Simulation summary

Ru(0001), with a quarter layer of O in hcp hollows (2×2), intact adsorbed SiH2Cl2, coverage 0.99 per nm² / r2SCAN on r2SCAN+rVV10 geometries (remark: at best metastable, as a reacted form is lower) / work function Φ of the adsorbate/substrate system: 4.90 eV